When triclinic SrMo2O11Se2 in #2 is calculated with r²SCAN+rVV10, the average Bader volume of Sr is 17.0 Å³, the average Bader volume of Mo is 9.2 Å³, the average Bader volume of Se is 14.9 Å³ and the average Bader volume of O is 14.8 Å³.

We ran r²SCAN on triclinic intermetallic Mg4Pd7Pt in #2 and found that its average Bader volume of Mg is 5.6 Å³, its average Bader volume of Pd is 20.2 Å³ and its average Bader volume of Pt is 22.0 Å³.

We ran r²SCAN on NbFe4Co in F-43m and found that its average Bader volume of Nb is 14.0 Å³, its average Bader volume of Fe is 12.1 Å³ and its average Bader volume of Co is 13.3 Å³.

When hexagonal intermetallic ScNi2Ga3 in #191 is calculated with r²SCAN, the average Bader volume of Sc is 12.0 Å³, the average Bader volume of Ni is 14.2 Å³ and the average Bader volume of Ga is 15.6 Å³.

When tetragonal barium lanthanum boride BaLaB12 in #123 is calculated with r²SCAN, the average Bader volume of Ba is 21.5 Å³, the average Bader volume of La is 20.0 Å³ and the average Bader volume of B is 8.9 Å³.

When monoclinic lithium yttrium manganese selenide Li2YMnSe4 in #10 is calculated with r²SCAN, the average Bader volume of Li is 3.9 Å³, the average Bader volume of Y is 14.5 Å³, the average Bader volume of Mn is 12.0 Å³ and the average Bader volume of Se is 33.7 Å³.

When Ti2Zn in Cmcm is calculated with r²SCAN, the average Bader volume of Ti is 14.1 Å³ and the average Bader volume of Zn is 20.1 Å³.

When monoclinic Hf2ON2 in #13 is calculated with r²SCAN, the average Bader volume of Hf is 10.6 Å³, the average Bader volume of O is 12.6 Å³ and the average Bader volume of N is 14.3 Å³.